Computed values

r2SCAN+D4 run on Mg2Zn2S3Se [P3m1] finished: calculated minimum direct energy gap = 2.461 eV
HSE06 run on Mg6SO3Se2 [P1] finished: calculated minimum direct energy gap = 2.848 eV